Computed values

Pr2RuIrSi2 in P-4m2 by r2SCAN (remark: 4f moments left out) -> net magnetic moment 0.00 μB per atom
ZnCo3Fe8O16 in P-4m2, neutral O vacancy, O-rich by r2SCAN+U -> formation energy 4.50 eV